Formula & Symmetry & Functional & Remark & Result \\
\hline
PtCu$_2$Ni$_4$ & P$\bar{1}$, #2 & EAM (force field) & - & transverse acoustic velocity v$_T$ in polycrystalline form 2.528 km/s; Debye temperature from elastic wave velocities 375.5 K \\
ZnCoTe$_2$O$_6$ & P2$_1$/c, #14 & HSE06 & - & transverse acoustic velocity v$_T$ in polycrystalline form 2.744 km/s; Debye temperature from elastic wave velocities 394.6 K \\
In$_3$P$_2$Sb & Cm, #8 & MACE-MPA-0 (machine-learned potential) & - & transverse acoustic velocity v$_T$ in polycrystalline form 2.084 km/s; Debye temperature from elastic wave velocities 225.2 K \\
La$_5$ScAs$_2$S & Cm, #8 & SevenNet-l3i5 (machine-learned potential) & doubtful: it relaxed to a cell whose proportions differ from the given one's by over 8% & transverse acoustic velocity v$_T$ in polycrystalline form 1.716 km/s; Debye temperature from elastic wave velocities 185.8 K \\
Cd4HgS2Se3 & Cm & PET-MAD-S 1.6 (machine-learned potential) & - & transverse acoustic velocity v$_T$ in polycrystalline form 1.603 km/s; Debye temperature from elastic wave velocities 178.1 K \\
Co$_2$PdAu$_5$Ni$_6$ & C2, #5 & EAM (force field) & - & transverse acoustic velocity v$_T$ in polycrystalline form 1.597 km/s; Debye temperature from elastic wave velocities 225.7 K \\
Cs$_2$NH$_5$ & Cm, #8 & PBEsol & - & transverse acoustic velocity v$_T$ in polycrystalline form 1.147 km/s; Debye temperature from elastic wave velocities 142.1 K \\
Mo2WPt6Cu2Ni & Amm2 & MACE-MPA-0 (machine-learned potential) & - & transverse acoustic velocity v$_T$ in polycrystalline form 2.368 km/s; Debye temperature from elastic wave velocities 322.1 K \\
HfZr$_2$Ti$_3$Sn$_3$ & Amm2, #38 & MACE-MPA-0 (machine-learned potential) & - & transverse acoustic velocity v$_T$ in polycrystalline form 2.474 km/s; Debye temperature from elastic wave velocities 300.5 K \\
Mg$_2$HgZnSe$_4$ & I$\bar{4}$, #82 & PBEsol & - & transverse acoustic velocity v$_T$ in polycrystalline form 1.831 km/s; Debye temperature from elastic wave velocities 207.5 K; harmonic average of the effective mass of holes over crystal directions 0.310 m₀ \\
ScTi$_7$As$_8$ & Cm, #8 & PET-MAD-S 1.6 (machine-learned potential) & - & transverse acoustic velocity v$_T$ in polycrystalline form 3.568 km/s; Debye temperature from elastic wave velocities 451.0 K \\
InAl$_2$GaP$_3$As & Pm, #6 & PET-OMat-S (machine-learned potential) & - & transverse acoustic velocity v$_T$ in polycrystalline form 3.291 km/s; Debye temperature from elastic wave velocities 384.0 K \\
Fr$_3$KBr$_3$Cl & Amm2, #38 & PET-MAD-S 1.6+D3(BJ) (machine-learned potential) & doubtful: it relaxed to a cell whose proportions differ from the given one's by over 8% & transverse acoustic velocity v$_T$ in polycrystalline form 0.896 km/s; Debye temperature from elastic wave velocities 84.41 K \\
Hf$_4$Ti$_2$PdSb & Pm, #6 & PET-OMat-S (machine-learned potential) & - & transverse acoustic velocity v$_T$ in polycrystalline form 2.130 km/s; Debye temperature from elastic wave velocities 262.9 K \\
Ag$_2$Cu$_4$AsPS$_8$ & Pm, #6 & PET-OMat-S (machine-learned potential) & - & transverse acoustic velocity v$_T$ in polycrystalline form 2.163 km/s; Debye temperature from elastic wave velocities 269.8 K \\
RbGeH3 & P21/m & PBEsol & - & transverse acoustic velocity v$_T$ in polycrystalline form 1.537 km/s; Debye temperature from elastic wave velocities 194.5 K \\
Nb$_2$CN & Imm2, #44 & PBEsol & doubtful: it relaxed to a cell whose proportions differ from the given one's by over 8% & transverse acoustic velocity v$_T$ in polycrystalline form 4.764 km/s; Debye temperature from elastic wave velocities 709.8 K \\
KAg$_3$ZrSeS$_3$ & R3m, #160 & PBEsol & - & transverse acoustic velocity v$_T$ in polycrystalline form 1.648 km/s; Debye temperature from elastic wave velocities 185.8 K \\
La$_4$NiPt$_5$Mn$_2$Si$_8$ & Fmm2, #42 & SevenNet-l3i5 (machine-learned potential) & - & transverse acoustic velocity v$_T$ in polycrystalline form 2.159 km/s; Debye temperature from elastic wave velocities 276.4 K \\
Rb$_2$Na$_2$Mg$_3$CdBi$_4$ & Fmm2, #42 & PBEsol & - & transverse acoustic velocity v$_T$ in polycrystalline form 1.339 km/s; Debye temperature from elastic wave velocities 138.4 K \\
Mg$_8$Pt$_4$Pd$_2$ZnIn & P2/m, #10 & PET-MAD-S 1.6 (machine-learned potential) & - & transverse acoustic velocity v$_T$ in polycrystalline form 1.777 km/s; Debye temperature from elastic wave velocities 235.0 K \\
LiTi$_3$Co$_8$Si$_4$ & Pm$\bar{3}$m, #221 & PET-OMat-S (machine-learned potential) & - & transverse acoustic velocity v$_T$ in polycrystalline form 3.904 km/s; Debye temperature from elastic wave velocities 573.6 K \\
Sc$_6$ZnCd$_4$Si & Amm2, #38 & MACE-MPA-0 (machine-learned potential) & - & transverse acoustic velocity v$_T$ in polycrystalline form 2.281 km/s; Debye temperature from elastic wave velocities 275.8 K \\
Hg$_3$Mg$_6$SeS$_5$Te$_3$ & P31m, #157 & PET-OMat-S (machine-learned potential) & - & transverse acoustic velocity v$_T$ in polycrystalline form 1.850 km/s; Debye temperature from elastic wave velocities 204.0 K \\